Simulation summary

Formula	Symmetry	Case	Functional	Remark	Result
Ta2N (ditantalum nitride)	P-31m, #162	hydrogen trapped by the nitrogen vacancy, lowest-energy N site, H coordinated to 6 Ta	r2SCAN+rVV10 on rescaled r2SCAN geometries	not checked against measurements	binding energy of interstitial H to the vacancy (positive if they attract, without zero-point energy) 0.68 eV; binding energy of interstitial H to the vacancy (positive if they attract, with zero-point energy from r2SCAN) 0.67 eV
Mo2C (dimolybdenum carbide)	Pbcn, #60	hydrogen trapped by the molybdenum vacancy, H with 3 Mo and 1 C neighbors	r2SCAN+rVV10 on rescaled r2SCAN geometries	not checked against measurements	binding energy of interstitial H to the vacancy (positive if they attract, without zero-point energy) 0.38 eV; binding energy of interstitial H to the vacancy (positive if they attract, with zero-point energy from r2SCAN) 0.34 eV
Mo3Al	Pm-3n, #223	hydrogen trapped by the molybdenum vacancy, H with 3 Mo and 1 Al neighbors	r²SCAN	not checked against measurements	binding energy of interstitial H to the vacancy (positive if they attract, without zero-point energy) 0.86 eV; binding energy of interstitial H to the vacancy (positive if they attract, with zero-point energy) 0.88 eV